With LDA, we obtain for In₂Sc₃N₅ in R3m a calculated smallest valence-to-conduction band gap at the same k-point of 1.016 eV.